First-principles data

Formula	Space group	Theory	Result
CoCrO4·H2O	#15	r2SCAN+U	Curie Weiss temperature -56 K
C5H5AgO4	P21	r2SCAN+rVV10	mean Bader basin volume (Ag) 20.3 Å³; mean Bader basin volume (H) 6.1 Å³; mean Bader basin volume (C) 6.7 Å³; mean Bader basin volume (O) 15.5 Å³
FeCoNi2 intermetallic	#65	r2SCAN	resistivity times mean free path along worst axis 8.88 ×10⁻¹⁶ Ω m²; spin polarisation of current 64 %
SmAuAs2	Cmce	r2SCAN	volume 21.2 Å³ per atom